1. Sc3YB2N6 (Cm), -3% biaxial strain in the (100) plane: GGA-PBEsol (remark: doubtful) hole effective mass (harmonic mean over directions) 1.461 m_0
2. Sr2AlTaO6 (P4/mmm), +1% uniaxial strain along [100]: GGA-PBEsol c 7.771 angstrom, mass density 6.605 g cm⁻³, mean nearest-neighbour (NN) spacing 2.078 angstrom, distance from strontium to the closest atom in its first coordination shell 2.578 angstrom, maximum first-shell Sr–neighbour separation r$_{max}$ 2.966 angstrom, average Poisson strain -0.221 %